Calculated properties

formula, symmetry, case, functional, density of states within about 0.4 eV of the Fermi energy [states/eV per atom]
Ir3Si2, "P-3m1, #164", -, DFT-LDA, 0.206
LuMn4Al8, C2/m, "Pb substituting for Al (14-fold site), 1 in 16", HSE06 hybrid DFT, 0.283
ordered W0.5Mo1.5N, "P-4m2, #115", "neutral Mo vacancy defect (site 3 of 3), 24-atom supercell", HSE06 hybrid DFT, 0.420
Ga3IrY2, "P63/mmc, #194", -, TM, 0.494